Calculated properties

HSE predicts that substitutional N on the O site near the interface of Al$_{2}$O$_{3}$ on GaN(0001) (z = 1.1 Å into the a-Al$_{2}$O$_{3}$ from interface 1, GaN Ga face (0001) against amorphous Al$_{2}$O$_{3}$, coordinated by 2 Al and 1 Ga) (remark: one site in one model; this method missed its lab check) has an isotropic N-14 hyperfine coupling constant of the atom with the largest spin density, charge state +4 of 20.1 MHz.